According to PBEsol on r2SCAN geometries, interstitial In (In_{i}) in Ti2N in P42/mnm (remark: not checked against measurements; a lower, disordered structure isn't counted) has a solution energy (against bulk In) of 6.49 eV.
According to RPBE on r2SCAN geometries, Au replacing N in tetragonal Nb₄N₃ in No. 139 (lowest of the nonequivalent sites, elemental-reference or zero-vacancy-energy bounds for the rich limits, equilibrium with other compounds disregarded) (remark: not checked against measurements) has a solution energy (Nb-rich, Au from bulk Au) of 5.29 eV and a solution energy (N-rich, Au from bulk Au) of 7.11 eV.